{"compound": "As6Ti5", "space_group": "P-31m", "system": "compare: mixture", "method": "BEEF-vdW against the same mixture", "reaction energy for formation from competing phases with the BEEF-vdW functional [meV atom⁻¹]": 50}
{"compound": "F6LuSc", "space_group": "Fm-3m", "system": "compare: mixture", "method": "BEEF-vdW against the same mixture", "reaction energy for formation from competing phases with the BEEF-vdW functional [meV atom⁻¹]": -12}